crystal  symmetry  system  functional  remark  substitution energy [eV]
CaHf$_{4}$S$_{8}$  R$\bar{3}$m, No. 166  zirconium-on-hafnium substitution (site 1 of 2), 1 in 8  DFT-PBEsol  -  -0.1
W$_{3}$MoSe$_{7}$Te  Pm, No. 6  sulfur-on-selenium substitution (site 5 of 7), 1 in 28  HSE06+D3(BJ)  -  -0.5
TaMnGe  P$\bar{6}$2m, No. 189  niobium-on-tantalum substitution, 1 in 9  DFT (r2SCAN)  doubtful: it includes the strain energy of another functional's geometry  -0.7
In$_{8}$Te$_{4}$Se$_{3}$S  P3m1, No. 156  bromine-on-tellurium substitution (site 1 of 4), 1 in 12  r²SCAN+D3(BJ)  doubtful  0.2